Computed values

1. Ti₆CN₅ [P1̄, #2], neutral N vacancy (site 3 of 3), 24-atom cell: DFT-r2SCAN density of electronic states g(E) within roughly 0.4 eV on either side of the Fermi level 0.378 states/eV per atom
2. ZrTi₃Si₄ (zirconium titanium silicide) [Pm, #6], neutral Ti antisite on the Zr site, 32-atom cell: DFT (LDA) density of electronic states g(E) within roughly 0.4 eV on either side of the Fermi level 0.423 states/eV per atom
3. NbMo₃Se₈ (niobium molybdenum selenide) [Pmm2, #25]: r2SCAN+D3(BJ) (remark: doubtful) density of electronic states g(E) within roughly 0.4 eV on either side of the Fermi level 0.256 states/eV per atom
4. Ta2NbSi6 [C222]: DFT-PBE density of electronic states g(E) within roughly 0.4 eV on either side of the Fermi level 0.315 states/eV per atom, mixing energy relative to TaSi₂ and NbSi₂ in the P6222 structure -1.272 meV atom⁻¹
5. HfVO₄ (hafnium vanadium oxide) [Cmmm, #65], neutral O vacancy (next to 2 Hf and 1 V), 24-atom cell: BLYP density of electronic states g(E) within roughly 0.4 eV on either side of the Fermi level 0.460 states/eV per atom, spin polarization near EF 99.64 %, net spin magnetic moment per cell 6 Bohr magnetons, maximum site-projected spin moment 1.628 Bohr magnetons
6. Hf-W-Bi compound Hf₃W₃Bi₂ [R32, #155]: DFT-PBE density of electronic states g(E) within roughly 0.4 eV on either side of the Fermi level 0.598 states/eV per atom
7. Fe₃CoB₄ (iron cobalt boride) [Pm, #6]: DFT-PBEsol density of electronic states g(E) within roughly 0.4 eV on either side of the Fermi level 0.746 states/eV per atom, spin polarization near EF -57.81 %, maximum site-projected spin moment 1.269 Bohr magnetons
8. Cu-Ag compound CuAg₃ [Pm3̄m, #221]: DFT (LDA) density of electronic states g(E) within roughly 0.4 eV on either side of the Fermi level 0.283 states/eV per atom, alloy formation energy referenced to the Fm3̄m phases of silver and copper 73.10 meV atom⁻¹
9. IrPtGeSi [Pm], Zn substituting for Pt (10-fold site), under -1.5% of biaxial strain in the (001) plane (on the ordered crystal's own axes), 25% Zn: vdW-DF-C09 density of electronic states g(E) within roughly 0.4 eV on either side of the Fermi level 0.285 states/eV per atom
10. FeCo2Ni [I-4m2], neutral Co vacancy (site 1 of 2), 32-atom cell: DFT-PBE density of electronic states g(E) within roughly 0.4 eV on either side of the Fermi level 1.017 states/eV per atom, spin polarization near EF -47.05 %, net spin magnetic moment per cell 49.27 Bohr magnetons, maximum site-projected spin moment 2.643 Bohr magnetons
11. Ag-Al compound Ag₄Al [R3̄m, #166], In at the Ag position (next to 9 Ag and 3 Al), 6.25% In: DFT (LDA) density of electronic states g(E) within roughly 0.4 eV on either side of the Fermi level 0.293 states/eV per atom
12. RuCoPd₂Si₈ (ruthenium cobalt palladium silicide) [P2/m, #10], neutral Si vacancy (next to 2 Co, 1 Pd, 1 Ru and 6 Si), 24-atom cell: DFT-r2SCAN density of electronic states g(E) within roughly 0.4 eV on either side of the Fermi level 0.369 states/eV per atom
13. Al3Ag [Pm-3m]: DFT-PBE density of electronic states g(E) within roughly 0.4 eV on either side of the Fermi level 0.357 states/eV per atom, isotropic shear modulus μ (Hill approximation) 19.46 GPa, polycrystalline Young's modulus (Hill) 54.11 GPa, Poisson's ratio (Hill) 0.390, longitudinal wave speed cL in a polycrystal 4.834 km s⁻¹, polycrystalline shear wave velocity 2.051 km s⁻¹
14. Au-In-Sn compound AuInSn₂ [P6̄m2, #187], Zn at the Au position, 25% Zn: WC (remark: doubtful) density of electronic states g(E) within roughly 0.4 eV on either side of the Fermi level 0.517 states/eV per atom
15. TaNb₄N₅ (tantalum niobium nitride) [P6̄m2, #187]: r2SCAN+SOC density of electronic states g(E) within roughly 0.4 eV on either side of the Fermi level 0.112 states/eV per atom
16. MnP-type palladium monogermanide, (010) facet, 5.3 Å film: DFT (LDA) density of electronic states g(E) within roughly 0.4 eV on either side of the Fermi level 0.442 states/eV per atom
17. InGa₂BP₄ [P3m1, #156]: DFT-PBE density of electronic states g(E) within roughly 0.4 eV on either side of the Fermi level 0.057 states/eV per atom
18. InAlAsSb [R3m, #160], Se at the As position, 1 in 7: DFT-PBE (remark: doubtful) density of electronic states g(E) within roughly 0.4 eV on either side of the Fermi level 0.135 states/eV per atom
19. MoTaS₂Se₂ [P3m1, #156], P at the S position (next to 3 Ta), 1 in 8: PBE+D3(BJ) density of electronic states g(E) within roughly 0.4 eV on either side of the Fermi level 0.364 states/eV per atom
20. VTaC₂ (vanadium tantalum carbide) [P6̄, #174]: revTPSS density of electronic states g(E) within roughly 0.4 eV on either side of the Fermi level 0.489 states/eV per atom
21. Sn₅Ge₃Si₂ [R3m, #160]: DFT-PBE density of electronic states g(E) within roughly 0.4 eV on either side of the Fermi level 0.124 states/eV per atom
22. ZrTiGe2Si2 [F222], neutral Zr-on-Ti antisite, 36-atom cell: DFT-PBE density of electronic states g(E) within roughly 0.4 eV on either side of the Fermi level 0.362 states/eV per atom
23. TaIrCo2 [P4/mmm]: DFT-PBEsol density of electronic states g(E) within roughly 0.4 eV on either side of the Fermi level 0.835 states/eV per atom
24. TiMoS₃Se [P3m1, #156], neutral Se vacancy, 24-atom cell: PBE+D3(BJ) (remark: doubtful: the average over energy may be far from the value at the Fermi level itself, and can even change the other way) density of electronic states g(E) within roughly 0.4 eV on either side of the Fermi level 0.262 states/eV per atom